Simulation summary

Calculations on Co solute at the Σ13 (510)/[001] symmetrical tilt grain boundary of fcc Cu (0.98 nm² per solute atom) with PBEsol (remark: the same calculation in r2SCAN missed its lab check) yield an E$_{seg}$ at the most favorable segregation site, relative to a substitutional site in bulk Cu (negative if bound) of 0.21 eV.